InAu2Bi (Pmmn), neutral Au-on-Bi antisite, 32-atom cell, from the pure elements
functional: DFT-HSE06
remark: doubtful: it includes the strain energy of another functional's geometry
defect formation enthalpy ΔH<sub>f</sub>: 0.52 eV

Ti<sub>4</sub>Al<sub>3</sub> (Cmmm), neutral Al vacancy defect (Vac<sub>Al</sub>), 28-atom cell, Al-rich growth conditions
functional: WC
remark: doubtful: it includes the strain energy of another functional's geometry
defect formation enthalpy ΔH<sub>f</sub>: 2.60 eV

Ga<sub>3</sub>AlAs<sub>4</sub> (P3m1), neutral antisite As on the Ga sublattice (As<sub>Ga</sub>) (site 2 of 6), 48-atom supercell, referenced to the pure elements
functional: DFT-HSE06
remark: doubtful: it includes the strain energy of another functional's geometry
defect formation enthalpy ΔH<sub>f</sub>: 2.47 eV

VMo<sub>4</sub>Ge<sub>3</sub> (C2/c), neutral antisite Mo on the vanadium sublattice (Mo<sub>V</sub>), 32-atom supercell, referenced to the pure elements
functional: PET-MAD-S 1.6 (machine-learned potential)
defect formation enthalpy ΔH<sub>f</sub>: 0.60 eV

KLaFe2O6 (P4/mmm), neutral La-on-K antisite, 40-atom cell, from the pure elements
functional: DFT-HSE06
remark: doubtful: it includes the strain energy of another functional's geometry
defect formation enthalpy ΔH<sub>f</sub>: -7.83 eV

Al<sub>3</sub>B<sub>2</sub>As<sub>5</sub> (I-4m2), neutral B vacancy defect (Vac<sub>B</sub>), 50-atom supercell, referenced to the pure elements
functional: DFT-HSE06
remark: doubtful: it includes the strain energy of another functional's geometry
defect formation enthalpy ΔH<sub>f</sub>: 1.92 eV

Au<sub>3</sub>Sb<sub>2</sub> (P2<sub>1</sub>/c), neutral Sb vacancy defect (Vac<sub>Sb</sub>), 30-atom cell, Sb-rich growth conditions
functional: DFT-PBEsol
defect formation enthalpy ΔH<sub>f</sub>: 1.24 eV

La<sub>3</sub>Te<sub>2</sub>S (P-3m1), neutral La vacancy defect (Vac<sub>La</sub>) (next to 6 Te), 24-atom supercell, referenced to the pure elements
functional: r2SCAN+SOC
remark: doubtful: it includes the strain energy of another functional's geometry
defect formation enthalpy ΔH<sub>f</sub>: 1.37 eV

NbFe<sub>4</sub>Pd (F-43m), neutral Fe vacancy defect (Vac<sub>Fe</sub>), 24-atom supercell, referenced to the pure elements
functional: DFT-r2SCAN
defect formation enthalpy ΔH<sub>f</sub>: 1.62 eV

In<sub>2</sub>GaPSb<sub>2</sub> (P3m1), neutral Sb vacancy defect (Vac<sub>Sb</sub>) (next to 3 Ga and 1 In), 24-atom supercell, referenced to the pure elements
functional: mBEEF
remark: doubtful: it includes the strain energy of another functional's geometry
defect formation enthalpy ΔH<sub>f</sub>: 2.93 eV

Sr<sub>2</sub>H<sub>3</sub>B<sub>5</sub>O<sub>11</sub> (C2), neutral H vacancy defect (Vac<sub>H</sub>) (2-fold site), 42-atom supercell, referenced to the pure elements
functional: r2SCAN+D3(BJ)
remark: doubtful: it includes the strain energy of another functional's geometry
defect formation enthalpy ΔH<sub>f</sub>: 2.95 eV

Cd<sub>2</sub>Hg<sub>3</sub>STe<sub>4</sub> (Cm), neutral Te vacancy defect (Vac<sub>Te</sub>) (site 4 of 4), 30-atom supercell, referenced to the pure elements
functional: PET-MAD-S 1.6 (machine-learned potential)
defect formation enthalpy ΔH<sub>f</sub>: 1.33 eV